PET-OMAD-S (machine-learned potential) predicts that trigonal ZrTi₄MoN₆ (space group P3m1) has an elastic constant C44 of 180.2 GPa, a Poisson's ratio (Hill average) of 0.287, a longitudinal speed of sound in a polycrystal of 8.214 km/s, a transverse speed of sound in a polycrystal of 4.492 km/s and an elastic Debye temperature of 697.5 K. HSE06+D3 gives orthorhombic BSeCl (space group Amm2) (remark: without LO-TO splitting) a highest zone-center phonon of 1014 cm⁻¹. HSE06 predicts that monoclinic Nb₅Ge (space group P2/m) has a density of states within about 0.4 eV of the Fermi level of 0.617 states/eV per atom. MACE-MPA-0+D3(BJ) (machine-learned potential) gives cubic Ba₂GaBiO₆ (space group Fm3̄m) a lowest optical phonon at the zone centre (negative if imaginary) of 44.56 cm⁻¹. r2SCAN-L predicts that cubic Ti₃Ga (space group Pm3̄m) (remark: doubtful) has a mean Fermi velocity of 1.966 10⁵ m/s. PET-MAD-S 1.6 (machine-learned potential) gives Sc2In2S (space group R-3m) a lowest optical phonon at the zone centre (negative if imaginary) of 46.35 cm⁻¹. MACE-MPA-0 (machine-learned potential) predicts that cubic Gd₃ScO (space group Pm3̄m) (remark: not the ground state; without LO-TO splitting) has a highest zone-center phonon of 315 cm⁻¹. r2SCAN+rVV10 gives ScSbS2F2 (space group Pmn21) a volume of 20.3 Å³ per atom. PBEsol gives tetragonal Ru₄Zn₂GaGe (space group P4/mmm) a volume of 13.2 Å³ per atom. MACE-MPA-0 (machine-learned potential) gives tetragonal Sr₄ZnAu (space group P4/mmm) a bulk modulus of 20 GPa. r2SCAN+SOC predicts that monoclinic ZrScRh₁₀ (space group C2/m) has a density of states within about 0.4 eV of the Fermi level of 1.074 states/eV per atom. HSEsol predicts that rhombohedral Sr₂RuGa (space group R3m) has a density of states within about 0.2 eV of the Fermi level of 0.599 states/eV per atom and a mean Fermi velocity of 4.979 10⁵ m/s. r²SCAN predicts that rhombohedral PbSnSSe (space group R3̄m) ((0001) in-plane biaxial strain of -2%) has a strain normal to the (0001) plane of 2.026 %. HSE06 predicts that cubic TiAgZnAl (space group F4̄3m) (remark: without LO-TO splitting) has a highest zone-center phonon of 234 cm⁻¹. PBEsol predicts that hexagonal MgPd₂In₃ (space group P6/mmm) has a density of states within about 0.2 eV of the Fermi level of 0.360 states/eV per atom, an elastic constant C11 of 69.03 GPa, an elastic constant C12 of 83.29 GPa, an elastic constant C13 of 79.55 GPa, an elastic constant C33 of 174.7 GPa and an elastic constant C44 of 44.90 GPa. WC gives hexagonal SrPt₂Al₉ (space group P6/mmm) a calculated band gap of 0.00 eV. PBEsol+SOC gives tetragonal Fe₅SiAs (space group P4/mmm) ((001) in-plane biaxial strain of -3%) a magnetic moment of 1.29 μB per atom. r²SCAN gives hexagonal Sc₃IrGa₂Al₃ (space group P6̄2m) a phonon-limited resistivity at 300 K of 26.9 μΩ cm. HSE06 predicts that trigonal Ga₂AlAsSb₂ (space group P3m1) (lattice parameters set to Ga₂AlPSb₂ values) has a calculated smallest direct gap of 0.277 eV. LDA predicts that cubic Cr₃Ge (space group Pm3̄n) has a lowest optical phonon at the zone centre (negative if imaginary) of 164.6 cm⁻¹. HISS predicts that tetragonal RhSn₂ (space group I4/mcm) ((001) in-plane biaxial strain of +2%) (remark: doubtful) has an energy relative to the unstrained cell of 12.60 meV/atom. EV93 predicts that rhombohedral YAuSe₂ (space group R3̄m) has an electron effective mass of 0.34 electron masses. r2SCAN+D3(BJ) predicts that hexagonal Sc₂C (discandium carbide) (space group P6₃mc) has a volume of 17.5 Å³ per atom. PBEsol predicts that trigonal W₃MoC₂Si₂ (space group P3m1) has a density of states within about 0.2 eV of the Fermi level of 0.533 states/eV per atom, a shear modulus (Hill average) of 95.55 GPa, a Young's modulus (Hill average) of 255.0 GPa, an elastic constant C11 of 345.2 GPa, an elastic constant C12 of 168.5 GPa and an elastic constant C13 of 233.4 GPa. PBEsol predicts that rhombohedral TaNbCuAl₃ (space group R3m) has a shear modulus (Hill average) of 124.6 GPa, a Young's modulus (Hill average) of 299.3 GPa, an elastic constant C11 of 324.7 GPa, an elastic constant C12 of 73.77 GPa, an elastic constant C13 of 87.52 GPa and an elastic constant C33 of 357.4 GPa. r²SCAN gives V4Cr (space group I4/m) a lowest optical phonon at the zone centre (negative if imaginary) of 198.9 cm⁻¹. r²SCAN gives cubic Gd₃AlC (space group Pm3̄m) ((001) in-plane biaxial strain of -3.6%) (remark: without LO-TO splitting) a highest zone-center phonon of 335 cm⁻¹. SCAN gives rhombohedral ordered Ga₀.₅Al₀.₅N (space group R3m) a volume of 10.9 Å³ per atom. r²SCAN predicts that rhombohedral Hf₂V₃Pt (space group R3̄m) has a formation energy of -0.48 eV per atom. HLE16 predicts that monoclinic H₄CuO₂Br₂ (space group C2/m) (remark: not the ground state) has a largest spin moment on one atom of 0.429 μB. PBEsol predicts that hexagonal LuHfN (space group P6̄m2) (lattice parameters set to ScHfN values) (remark: without LO-TO splitting) has a highest zone-center phonon of 597 cm⁻¹. r²SCAN gives monoclinic Na₄Cd₂S₂TeSe (space group Cm) a hole mass (harmonic mean over directions) of 0.581 m_e, a highest zone-centre vibration of the computed cell of 281.5 cm⁻¹ and an energy of mixing from Na2CdSTe and Na2CdSSe in the P3m1 structure of 3.149 meV/atom.